Computed values

We ran r²SCAN-D4 on a saddle from the learned potential OrbMol-v2 on gas-phase ligand exchange between VCl4 and Zn(C2H5)2 to form V(C2H5)Cl3 and Zn(C2H5)Cl (remark: not checked against measurements; DFT didn't confirm this saddle) and found that its electronic energy of the doublet transition state relative to the separated reactants is -13.0 kJ/mol.
We ran r²SCAN-D4 on a saddle from the learned potential OrbMol-v2 on the gas-phase abstraction Pt(CH3)3Cp + Cl → Pt(CH2)(CH3)2Cp + HCl (remark: not checked against measurements; DFT didn't confirm this saddle) and found that its electronic energy of the doublet transition state relative to the separated reactants is -66.8 kJ/mol.
We ran r²SCAN-D4 on a saddle from the learned potential OrbMol-v2 on the gas-phase oxidative addition Rh(MeCp) + GeH4 → RhH(GeH3)(MeCp) (remark: not checked against measurements; DFT didn't confirm this saddle) and found that its transition-state electronic energy relative to the separated reactants, triplet path, step 2 of 2 is -141.0 kJ/mol.
When the abstraction reaction Al(CH3)3 + F → Al(CH2)(CH3)2 + HF in the gas phase is calculated with PBE0-D3(BJ) on a saddle from the learned potential OrbMol-v2 (remark: not checked against measurements; DFT didn't confirm this saddle), the electronic energy of the doublet transition state relative to the separated reactants is -182.4 kJ/mol.